| formula | symmetry | system | functional | remark | result |
|---|---|---|---|---|---|
| WMoSiGe3 | Cm | -0.5% uniaxial strain along [100] | DFT-PBEsol | - | cell volume per atom 14 Å³ per atom |
| TaRb₃S₂Se₂ | Fmm2 | - | PET-OMAD-S (machine-learned potential) | - | Voigt–Reuss–Hill shear modulus 5.80 GPa; VRH Young's modulus 15.54 GPa; Hill-averaged Poisson ratio 0.340; longitudinal acoustic velocity (polycrystalline average) 2.423 km s⁻¹; shear sound speed (polycrystalline) 1.192 km s⁻¹; Debye temperature (elastic) 123.6 K |
| CaMgPb | Pnma | - | DFT-r2SCAN | - | N(E) within ~0.4 eV of E_F 0.142 states/eV per atom; Voigt–Reuss–Hill shear modulus 31.34 GPa; VRH Young's modulus 74.93 GPa; Hill-averaged Poisson ratio 0.196; longitudinal acoustic velocity (polycrystalline average) 3.907 km s⁻¹; shear sound speed (polycrystalline) 2.404 km s⁻¹ |
| MgAg2SiSe4 | Pmn21 | - | PET-OMAD-S (machine-learned potential) | - | cell volume per atom 24 Å³ per atom |
| RhCuScSi₂ | F222 | - | DFT-PBEsol | - | N(E) within ~0.4 eV of E_F 0.573 states/eV per atom; highest Γ-point phonon frequency of the simulation cell 500.4 cm^-1; ΔE_mix vs. I4/mmm ScRh₂Si₂ and I4/mmm ScCu₂Si₂ 43.26 meV/atom |
| AlIn₃AsBi₃ | Pmm2 | - | SevenNet-l3i5 (machine-learned potential) | - | Voigt–Reuss–Hill shear modulus 12.02 GPa; VRH Young's modulus 32.86 GPa; highest Γ-point phonon frequency of the simulation cell 259.4 cm^-1; ΔE_mix vs. Pmm2 Al₄AsBi₃ and Pmm2 In₄AsBi₃ -3.479 meV/atom; Hill-averaged Poisson ratio 0.366; longitudinal acoustic velocity (polycrystalline average) 3.022 km s⁻¹ |
| SnZnSc₂O₆ | R3 | -2% axial strain in the [0001] direction | DFT-r2SCAN | - | strain energy 2.754 meV/atom; uniaxial tensile stress (negative in compression) -3.777 GPa |
| AgSrAsO₄ | Cmcm | - | DFT-r2SCAN | - | harmonic average of the effective mass of holes over crystal directions 1.482 mₑ |
| MgSr₅ | P6̄2m | - | DFT-HSE06 | doubtful: it includes the strain energy of another functional's geometry | heat of formation 0.1 eV/atom |
| Zr2Si2TeSe | P4mm | - | PET-MAD-S 1.6 (machine-learned potential) | - | minimum optical phonon frequency ω_min at the Γ point (imaginary modes negative) 84.94 cm^-1 |
| BiHfLaO₆ | P312 | - | DFT-PBEsol | - | C13 89.35 GPa; C33 131.2 GPa; C44 54.56 GPa; Hill-averaged Poisson ratio 0.328; longitudinal acoustic velocity (polycrystalline average) 4.950 km s⁻¹; shear sound speed (polycrystalline) 2.505 km s⁻¹ |
| Co₂NbZr₂ | Immm | - | PET-OMat-S (machine-learned potential) | without LO-TO splitting | highest-frequency Γ mode without LO–TO splitting 236 cm^-1 |
| Ge₂SSe₂Te | P3m1 | - | LDA (VWN) | - | N(E) within ~0.2 eV of E_F 0.428 states/eV per atom |
| VGaO₄ | C2/m | - | DFT-PBEsol | - | Voigt–Reuss–Hill shear modulus 61.30 GPa; VRH Young's modulus 163.0 GPa; Hill-averaged Poisson ratio 0.329; longitudinal acoustic velocity (polycrystalline average) 7.301 km s⁻¹; shear sound speed (polycrystalline) 3.683 km s⁻¹ |
| ZnTi₆Si | Pm3̄ | - | PET-OMAD-S (machine-learned potential) | - | minimum optical phonon frequency ω_min at the Γ point (imaginary modes negative) 158.2 cm^-1 |
| VWN₂ | P6̄ | - | DFT-r2SCAN | - | 300 K lattice-scattering resistivity in the basal plane 16.93 uOhm cm; c-axis ρ_e-ph at 300 K 12.93 uOhm cm; electron-phonon mass enhancement parameter λ 0.462; electron mean free path λ (300 K) 5.775 nm |